Task: estimate the rev-vdW-DF2 result for tetragonal ordered TlAgSe0.5S0.5 [#99] (1 + 1 superlattice).
Answer: median photon energy of the optical transitions 2.491 eV

Q: What does PBEsol give for orthorhombic ordered Hf0.5Zr0.5RhPdAg [#47] (2 + 2 superlattice)?
A: The V/N is 15.8 A^3/atom.